First-principles data

According to harmonic transition-state theory on optB88-vdW//rev-vdW-DF2, N<sub>2</sub>O* → N<sub>2</sub>* + O* on acac-precovered Ir(111) (3.1 acac/nm²) (1.61 nm² cell, acac: acetylacetonate) (remark: the same calculation in rev-vdW-DF2 missed its lab check on clean surfaces' barriers; an adsorbed state may be short-lived; the layer has a lower arrangement that the search missed; the search may have missed a lower arrangement of the layer) has a log10 k<sub>fwd</sub> (s⁻¹) at 200 °C of 13.0, a log10 k<sub>fwd</sub> (s⁻¹) at 300 °C of 13.0 and a log10 k<sub>fwd</sub> (s⁻¹) at 400 °C of 13.1.

At the LAK on r²SCAN geometries level, an In atom (with a share of the trapped electrons; neighbours O at 2.08, 2.18, 2.21 and 2.23 Å; nearest metal In at 2.99 Å; 1.88 Å from the defect) at an O vacancy with one H 4.0 Å away (charge -1; as H on metal; the missing O was bonded to 4 In; the metals nearest to the vacant site are In at 1.7 Å, In at 1.9 Å, In at 2.0 Å, Zn at 3.7 Å and Ga at 3.8 Å) in amorphous phase of In-Ga-Zn-O with 4:1:1 cation stoichiometry (remark: such values missed their lab check, which had only other elements; a learned potential made the glass; metals trap two of the electrons, and in HSE06 such forms are almost never as stable as charge +1; the sign means little, as η is near 1) shows a ¹¹⁵In NMR quadrupolar coupling parameter C_Q of -193 MHz and an asymmetry parameter of the nuclear quadrupole interaction of 0.96.

At the RPBE//rev-vdW-DF2 level, the surface reaction cyclo[CH(SiI<sub>3</sub>)CHCHCHCH](ads) → Cp(ads) + SiI<sub>3</sub>(ads) on Si-terminated hexagonal MoSi<sub>2</sub>(10-11) shows an E<sub>TS</sub> − E<sub>IS</sub>, with the adsorbed reactant as initial state of 1.29 eV and a transition-state level on the energy profile, with the gas-phase reactant as zero of 1.19 eV.

At the r²SCAN level, a Ga atom (bonded to 4 O at 1.80 to 1.92 Å) in amorphous Ga-Zn oxide (Ga:Zn = 1:2) (defect-free, quenched sample 3) (remark: such values missed their lab check; a learned potential made the glass) shows a C_Q (e²qQ/h) of ⁷¹Ga of 18.4 MHz and an asymmetry parameter of the nuclear quadrupole interaction of 0.70.

According to r²SCAN+rVV10, Na and Ga co-doped wurtzite ZnO (4.17% and 4.17% of cation sites, respectively) (zero external stress, single Zn<sub>44</sub>Na<sub>2</sub>Ga<sub>2</sub>O<sub>48</sub> SQS cell, lowest-lying free (unconstrained) switching path found, 48-f.u. cell) (remark: not checked against measurements) has a ΔE<sub>sw</sub> (switching barrier) of 59.1 meV per formula unit.

At the rev-vdW-DF2 level, an ordered monolayer of the amine C12H27N (R-NH2 → RNH2*, R = dodecyl) on bare Ru(10-10) surface (surface density 4.36 molecules per nm², 1 in each cell) (remark: not checked against measurements) shows a reaction energy per molecule relative to the uncoated surface and gas-phase molecules (negative = favorable) of -2.19 eV, a reaction energy per unit area relative to the uncoated surface and gas-phase molecules (negative = favorable) of -9.5 eV/nm² and a work function of the bare surface of 5.05 eV.

At the r²SCAN+rVV10 level, the reaction AsH3(g) + Cl* → AsH2* + HCl(g) (exchange with a surface group; the molecule's H atom bonds to the surface group's Cl atom, and the rest of the molecule stays on the surface) at a surface Al atom on otherwise clean AlAs(110) (a neighbouring As bears H, 1.36 nm² cell) (remark: not checked against measurements) shows a ΔE<sub>ads</sub> of the pre-reaction complex (negative when bound) of -1.05 eV, a ΔE<sub>rxn</sub> (separated reactants → separated products) of 1.32 eV, an energy of the adsorbed products relative to the separated reactants, prior to desorption of 0.75 eV and a desorption energy E<sub>des</sub> of the gaseous product of 0.57 eV.

According to optB88-vdW//rev-vdW-DF2, an adlayer of NO on Al/Cu-terminated η2-CuAl(001) (axes b < c < a) (1.23 nm² cell) (remark: not checked against measurements; the surface itself rearranges; at best metastable in rev-vdW-DF2) has an adsorption energy per adsorbate averaged over the adlayer, 5.7 per square nanometre, negative if bound of -2.80 eV.

According to r²SCAN, an O atom (bonded to 2 Ga and 1 Zn; to 2 Ga and 2 Zn without the defect; 3.46 Å from the defect) at an O vacancy with one H 3.3 Å away (charge -1; as H on metal; the missing O was bonded to 2 Ga and 1 Zn; the metals nearest to the vacant site are In at 1.5 Å, Ga at 1.8 Å, Zn at 2.1 Å, In at 3.2 Å and Ga at 3.3 Å) in amorphous phase of In-Ga-Zn-O with 1:2:1 cation stoichiometry (remark: such values missed their lab check; a learned potential made the glass; metals trap two of the electrons, and in HSE06 such forms are almost never as stable as charge +1) has a ¹⁷O C_Q of 4.32 MHz and an asymmetry parameter of the nuclear quadrupole interaction of 0.73.

At the r²SCAN+rVV10 level, a surface Hf atom (bonded to 4 O and 2 F, and to N of the adsorbate; 0.9 Å below the adsorbate-free surface's top heavy atom) beside intact adsorbed SiMe2(NMe2)2 on fluorinated m-HfO<sub>2</sub>(001) with 7.6 bridging F/nm² (surface coverage 0.95 nm⁻²) (remark: one of several forms of this termination; the surface is metastable, as it has a lower form) shows a smallest bond length d(Hf–O) of 1.93 Å, a max. Hf-O bond distance of 2.33 Å, a smallest bond length d(Hf–F) of 2.09 Å, a max. Hf-F bond distance of 2.15 Å and a Hf–N bond length to the adsorbate of 2.50 Å.

At the r²SCAN+rVV10 level, the band of the scissor of NH2 bonded to Si (4 modes per cell) at the reacting site before the step N-H* + Hf(NMe2)4 → N-Hf(NMe2)3* + HNMe2 on (10-10)-oriented β-Si<sub>3</sub>N<sub>4</sub> with 4.5 NH<sub>2</sub> and 4.5 NH surface species per nm² (A<sub>cell</sub> = 1.3 nm²) (remark: such values missed their lab check in r2SCAN+rVV10) shows a harmonic frequency ω of the band's lowest-frequency mode of 1583 cm⁻¹ and a position of the band's highest-lying mode in the harmonic approximation of 1602 cm⁻¹.

According to RPBE, Ti_Co at the Si-terminated CoSi<sub>2</sub>(111)/Ru(0001) coincidence interface (solute coverage 1 atom per 0.86 nm², 7:13 coincidence cell, 5.2° rotation, Ru strained 2% and 2%) (remark: the same calculation in r2SCAN missed its lab check; an idealized interface, with no sites tried inside the Ru; the conductor would break within itself first) has a free-surface minus interface segregation energy per solute atom (Rice-Wang, negative = embrittling), with the solute on the CoSi<sub>2</sub> fracture surface of 0.83 eV.

According to HISS, phosphorus at the carbon position complexed with magnesium at the silicon position in 4H-SiC in P6<sub>3</sub>mc, #186 (on the quasi-cubic site of C and the quasi-cubic site of Si, net spin 1 μB at charge 0 and 0 μB at charge -1) (remark: such values missed their lab check) has an E<sub>rel</sub> (q = 0, from the q = -1 geometry) of 0.46 eV, a S (q = 0, from the q = -1 geometry) of 7.1, a ħΩ (charge 0, 0/-1 configuration coordinate) of 59 meV, an E<sub>rel</sub> (q = -1, from the q = 0 geometry) of 0.50 eV, a S (q = -1, from the q = 0 geometry) of 7.2 and a ħΩ (charge -1, 0/-1 configuration coordinate) of 63 meV.

At the BEEF-vdW on rev-vdW-DF2 geometries level, an ordered monolayer of the thiol C12H26S (R-SH → RS* + ½ H2, R = dodecyl) on bare Ni(111) surface (surface density 5.5 molecules per nm², 2 in each cell) (remark: not checked against measurements) shows a work function of the bare surface of 5.28 eV.

According to HSE06, the iron interstitial in ordered In<sub>0.25</sub>Al<sub>0.75</sub>P in P-43m, #215 (alloy with ordered site occupancies) (remark: a lower state may be missing; this method missed its lab check on levels) has a ZPL of the conduction-band-to-defect transition (initial charge state +2) of 1.57 eV, a reorganisation energy λ for electron capture by a centre of charge +2 of 0.14 eV, a ⟨ħω⟩ (e⁻ capture, initial q = +2) of 41 meV, a lower limit on the Huang–Rhys factor for electron capture by a center of charge +2 of 3.5, a classical ΔE<sub>b</sub> for nonradiative electron capture at charge +2 of 3.61 eV and a vertical emission energy for radiative electron capture by the +2 state of 1.43 eV.

According to HSE06 (relaxed in HSE06), H interstitial in amorphous In-Y-O (In:Y = 5:1) (remark: a learned potential made the glass; not checked against measurements; some of its traps are shallow in r2SCAN, and may ionise in a larger cell) has a site-to-site standard deviation of the energy difference between the OH configuration with two adjacent trapped electrons and the hydride configuration (q = -1) of 0.36 eV.

At the PBEsol on HSE06 geometries level, the fluorine interstitial complexed with tungsten at the indium position in InGaZnO<sub>4</sub> in P2/m, #10 (Ga and Zn ordered in rows, charge +1, spin 1/2, on the In site with 6 O at a mean 2.19 Å, about Cs symmetry, nucleus: Ga with 5 O at 1.86 to 2.09 Å, 3.64 Å from the atom with the most spin) (remark: sensitive to the k-mesh; the isotropic part lacks core polarization) shows an isotropic hyperfine parameter a(⁶⁹Ga) of 40.2 MHz and an axial hyperfine coupling constant b of ⁶⁹Ga (with A∥ = a + 2b) of 0.52 MHz.

According to RPBE, a Si dangling bond (backed by one Ge, one O and one Si) near the interface of SiO2 on Si0.5Ge0.5(001) strained to Si (0.7 Å into the Si0.5Ge0.5 from interface 2, total charge 0, reaction: Si-H → H in one of that atom's back bonds) (remark: one path at one site in one model; the same calculation in HSE06 missed its lab check) has an activation barrier in the forward direction of 1.70 eV, a backward barrier of 0.02 eV and an energy change of the reaction (products minus reactants) of 1.67 eV.

At the r²SCAN level, silicon at the aluminum position complexed with beryllium at the aluminum position in AlN (charge 0, C1 symmetry, local vibrational mode: the 2nd highest of 2, mostly of atoms other than the defect's Si and Be, in a phonon gap) shows a fraction of the mode's kinetic energy localized on the defect's Be atom of 0.09, a mode kinetic energy fraction on N at 1.78 Å from the defect's Si of 0.09, a mode kinetic energy fraction on N at 1.82 Å from the defect's Be of 0.07, a mode kinetic energy fraction on N at 1.79 Å from the defect's Be of 0.04 and a mode kinetic energy fraction on N at 1.80 Å from the defect's Si of 0.04.

According to r²SCAN on PBEsol geometries, amorphous Ir<sub>65</sub>Ti<sub>35</sub> (a-Ir<sub>65</sub>Ti<sub>35</sub>) (melted and then quenched) (remark: a learned potential made the glass) has a DOS at the Fermi level of 0.65 states/(eV atom).

According to r²SCAN+rVV10, the band of the O-H stretch of weakly hydrogen-bonded OH bonded to Ru and Si (one mode per cell) at the reacting site after the step O-Ru(EtCp)* + N2H4 → O-Ru(NHNH2)* + EtCpH (earlier: Ru(EtCp)(dmpd) binds at O-H and loses dmpd as Hdmpd; dmpd = 2,4-dimethylpentadienyl) on α-cristobalite SiO<sub>2</sub>(101) with a single-silanol density of 4.9 nm⁻² (A<sub>cell</sub> = 1.6 nm²) (remark: not checked against measurements; the product may have lower forms) has an IR intensity per cell from the dynamic dipole normal to the surface of 0.6 km/mol.

According to HSE06 ΔSCF on r²SCAN geometries, an In atom (neighbours O at 2.04, 2.10, 2.11, 2.12 and 2.22 Å; nearest metal Ga at 3.09 Å) in amorphous phase of In-Ga-Zn-O with 1:4:1 cation stoichiometry (no defects, quench #3) (remark: not checked against measurements; a learned potential made the glass) has an In 3d XPS binding energy shift vs. the mean over In atoms in the defect-free film of -0.02 eV.

At the r²SCAN level, interstitial H in non-crystalline SnO<sub>2</sub> (156-atom supercell, sample 2, E<sub>F</sub> at the CBM, referenced to ½H<sub>2</sub>) (remark: a learned potential made the glass; not checked against measurements; includes a lasting rearrangement of the glass) shows a ΔE<sub>f</sub> of OH adjacent to two trapped electrons at its lowest-energy site (q = -1) of -0.59 eV.

At the B3LYP-D4/C-PCM level, the first intermediate in the aqueous cleavage of the B-N bond of B(NH2)2-NHB(NH2)2 (a cluster model of boron nitride) by water (helped by H3PO4) (3 further explicit waters, etchant at 1 mol/L, associative path; at this point: adduct) shows a boron–nitrogen separation along the bond to the leaving group of 1.517 Å, an internuclear separation R(B–O) of the new bond of 1.475 Å and an angle θ between the newly formed bond and the bond to the leaving group (LG) of 114 °.